Compound  Symmetry  System  Theory  V/N [A^3/atom]
Sr4As2ClBr  P2/m  P2/m ordering, 46% unlike pairs  r2SCAN  32